We ran r2SCAN+rVV10//rev-vdW-DF2 on SiH3Cl adsorbed on Si-terminated CoSi2(111) precovered with 4.0 (Cp) per nm² (1.49 nm² cell) (remark: the same calculation in rev-vdW-DF2 missed its lab check on clean surfaces; the layer has a lower arrangement that the search missed; the clean surface's cell may differ in width) and found that its ΔE_ads relative to the clean surface (positive = weaker adsorption) is -0.12 eV.